Computed values

| Crystal | Method | Remark | max. Si-H bond length (adsorbate) [Å] | Adsorbate Si–N bond length [Å] |
|---|---|---|---|---|
| cyclo[C(CH₃)(NCH₃)N(CH₃)SiH₂] on NiSi(010), terminated by both Ni and Si, axes b < a < c | rev-vdW-DF2 | a bond is so stretched that an adsorbate may be little more than its pieces; some starts fell apart, so it may be short-lived | 1.64 | 1.73 |